Computed values

La2RuPt3As4 (space group P-4m2), V_As^{0} (site 2 of 3), 30-atom cell, from the pure elements
functional: HSE
remark: doubtful: it includes the strain energy of another functional's geometry
E_form: 0.9 eV